DFT results

## HfZrTi2Ir4Si4 [Pm]
PBE results
lattice constant a: 6.424 Å
b: 3.921 Å
c-axis length: 7.341 Å
crystal density: 11.19 g cm⁻³
average distance from each atom to its closest neighbor: 2.527 Å
lattice angle β of the conventional cell: 90.04 degrees

## Si4GeSn3 [Cm], uniaxial strain ε = -1% along [100]
r2SCAN results
lattice constant a: 8.256 Å
b: 8.280 Å
c-axis length: 5.941 Å
crystal density: 4.425 g cm⁻³
average distance from each atom to its closest neighbor: 2.480 Å
shortest bond length from Si to its first coordination sphere: 2.407 Å

## HgCdSeTe [P3m1]
r2SCAN results
lattice constant a: 4.505 Å
c-axis length: 7.362 Å
crystal density: 6.668 g cm⁻³
average distance from each atom to its closest neighbor: 2.710 Å
shortest bond length from Hg to its first coordination sphere: 2.729 Å
longest Hg–X distance (X = first-shell neighbor): 2.837 Å

## SnSi4Ge5 [R3m], uniaxial strain ε = -0.8% along [0001]
PBEsol results
lattice constant a: 3.997 Å
c-axis length: 48.71 Å
crystal density: 4.393 g cm⁻³
average distance from each atom to its closest neighbor: 2.406 Å
shortest bond length from Sn to its first coordination sphere: 2.537 Å
longest Sn–X distance (X = first-shell neighbor): 2.622 Å

## β-trigermanium tetranitride, uniaxial strain ε = -2% along [0001]
PBE results
lattice constant a: 8.154 Å
c-axis length: 3.049 Å
crystal density: 5.182 g cm⁻³
average distance from each atom to its closest neighbor: 1.841 Å
shortest bond length from N to its first coordination sphere: 1.839 Å
longest N–X distance (X = first-shell neighbor): 1.862 Å
measured: unstrained Ge3N4 (hexagonal): density = 5.25 g/cm³ (powder, 298 K); unstrained Ge3N4 (β, P63/m): a = 8.028, c = 3.077 Å

## FePd [R-3m], -1% biaxial strain in the (10-10) plane
PBE results
lattice constant a: 2.742 Å
c-axis length: 12.93 Å
crystal density: 9.704 g cm⁻³
average distance from each atom to its closest neighbor: 2.667 Å
shortest bond length from Fe to its first coordination sphere: 2.667 Å
longest Fe–X distance (X = first-shell neighbor): 2.742 Å

## Sn3Cu2Ag10Sb [Pm], uniaxial strain ε = +1.6% along [010]
r2SCAN results
lattice constant a: 5.983 Å
b: 4.783 Å
c-axis length: 10.21 Å
crystal density: 9.569 g cm⁻³
average distance from each atom to its closest neighbor: 2.866 Å
shortest bond length from Sn to its first coordination sphere: 2.816 Å

## dibismuth tritelluride (Bi2Te3), two-dimensional structure
LDA results
lattice constant a: 4.298 Å
average distance from each atom to its closest neighbor: 3.051 Å
geometric thickness (center to center of the outermost atoms): 7.458 Å

## Sn2Cu3Ag3 [Pm]
PBEsol results
lattice constant a: 4.850 Å
b: 4.489 Å
c-axis length: 5.906 Å
crystal density: 9.706 g cm⁻³
average distance from each atom to its closest neighbor: 2.725 Å
lattice angle β of the conventional cell: 90.20 degrees

## diantimony tritelluride (Sb2Te3) [R-3m], -3% biaxial strain parallel to (0001)
PBE+D3(BJ) results
lattice constant a: 4.146 Å
c-axis length: 30.78 Å
crystal density: 6.810 g cm⁻³
average distance from each atom to its closest neighbor: 3.009 Å
shortest bond length from Sb to its first coordination sphere: 2.980 Å
longest Sb–X distance (X = first-shell neighbor): 3.128 Å
measured: unstrained Sb2Te3 (tellurantimony, R-3m): a = 4.258, c = 30.516 Å; unstrained Sb2Te3 (tetradymite, R-3m): density = 6.44 g/cm³

## Se2MoO9 [Cmmm], external pressure of 6 GPa
PBEsol results
lattice constant a: 6.784 Å
b: 12.19 Å
c-axis length: 3.641 Å
crystal density: 4.390 g cm⁻³
average distance from each atom to its closest neighbor: 1.792 Å
shortest bond length from Se to its first coordination sphere: 1.765 Å

## Pt2GeSi [Pmc21], -1% biaxial strain parallel to (001)
PBEsol results
lattice constant a: 3.615 Å
b: 5.970 Å
c-axis length: 5.725 Å
crystal density: 13.19 g cm⁻³
average distance from each atom to its closest neighbor: 2.440 Å
shortest bond length from Si to its first coordination sphere: 2.410 Å

## Ni2CoSi6 [I4/mmm], +0.5% biaxial strain parallel to (110)
PBE results
lattice constant a: 3.823 Å
c-axis length: 16.22 Å
crystal density: 4.832 g cm⁻³
average distance from each atom to its closest neighbor: 2.327 Å
shortest bond length from Ni to its first coordination sphere: 2.333 Å
longest Ni–X distance (X = first-shell neighbor): 2.368 Å

## HfSiO4 [Fmmm], -0.8% uniaxial strain along [010]
r2SCAN results
lattice constant a: 5.562 Å
b: 13.37 Å
c-axis length: 15.04 Å
crystal density: 3.212 g cm⁻³
average distance from each atom to its closest neighbor: 1.716 Å
shortest bond length from Hf to its first coordination sphere: 1.905 Å
measured: unstrained HfSiO4 (hafnon, zircon type, I41/amd): density = 7 g/cm³

## WMoSiN [Pmm2], +2% uniaxial strain along [010]
PBE results
lattice constant a: 2.799 Å
b: 3.049 Å
c-axis length: 6.129 Å
crystal density: 10.22 g cm⁻³
average distance from each atom to its closest neighbor: 2.282 Å
shortest bond length from Mo to its first coordination sphere: 2.191 Å

## NaTl-type CdLi
PBEsol results
lattice constant a: 6.598 Å
crystal density: 5.520 g cm⁻³
average distance from each atom to its closest neighbor: 2.857 Å
measured: a = 6.687 Å (B32 (NaTl type))